Simulation summary

S diffusion along the (20-21)[1-210] symmetric tilt grain boundary in hcp Ru; RPBE (remark: the same calculation in r2SCAN missed its lab check); [1-210] diffusion activation energy, migration plus any defect formation: 1.96 eV; [10-1-4] diffusion activation energy, migration plus any defect formation: 3.83 eV; activation energy difference relative to bulk diffusion, along the easiest direction: -0.81 eV; ΔQ + E_seg for the direction of lowest activation energy, with ΔQ = Q_gb − Q_bulk: -2.23 eV
N diffusion along the Σ3 (112)[1-10] symmetric tilt grain boundary in fcc Ir; RPBE (remark: the same calculation in r2SCAN missed its lab check); [1-10] diffusion activation energy, migration plus any defect formation: 0.58 eV; [11-1] diffusion activation energy, migration plus any defect formation: 1.24 eV; activation energy difference relative to bulk diffusion, along the easiest direction: -1.42 eV; ΔQ + E_seg for the direction of lowest activation energy, with ΔQ = Q_gb − Q_bulk: -2.02 eV
H diffusion along the Σ17 (530)[001] symmetric tilt grain boundary in bcc Mo; DFT-PBEsol (remark: the same calculation in r2SCAN missed its lab check); [001] diffusion activation energy, migration plus any defect formation: 0.38 eV; [3-50] diffusion activation energy, migration plus any defect formation: 0.75 eV; activation energy difference relative to bulk diffusion, along the easiest direction: 0.21 eV; ΔQ + E_seg for the direction of lowest activation energy, with ΔQ = Q_gb − Q_bulk: -0.64 eV